Computed values

## Ge3 Nb2 Ti3 [P63/mcm, hexagonal], point defect Nb_Ge^×, 32-atom cell, from the pure elements
PBEsol results
formation energy E_f: 3.08 eV

## Ag5 Y1 [F-43m, cubic], point defect Ag_Y^×, 24-atom cell, Ag-rich
PET-MAD-S 1.6 (machine-learned potential) results
formation energy E_f: 0.90 eV

## Ba2AuO2Cl [R-3m], neutral O vacancy, 42-atom cell, from the pure elements
r2SCAN results
formation energy E_f: 3.69 eV

## Fe1 Ni12 Pt3 [I4/mmm, tetragonal], point defect Va_Pt^× (site 1 of 2), 32-atom cell, from the pure elements
MACE-MPA-0 (machine-learned potential) results
formation energy E_f: 2.08 eV

## In1 Pt9 Ti2 [P4/mmm, tetragonal], point defect Va_Pt^× (site 2 of 4), 24-atom cell, from the pure elements
r2SCAN results
formation energy E_f: 2.01 eV

## BaZnGa [Pnma], neutral Ga-on-Zn antisite, 24-atom cell, from the pure elements
HSE06 results
remark: doubtful: it includes the strain energy of another functional's geometry
formation energy E_f: -0.62 eV

## La2 P3 Rh4 Sc1 [P-4m2, tetragonal], point defect La_i^×, 30-atom cell, from the pure elements
PET-OMat-S (machine-learned potential) results
formation energy E_f: 4.32 eV

## Nb3 P4 Ta1 [Cm, monoclinic], point defect Va_Nb^× (site 1 of 3), 24-atom cell, from the pure elements
WC results
remark: doubtful: it includes the strain energy of another functional's geometry
formation energy E_f: 4.77 eV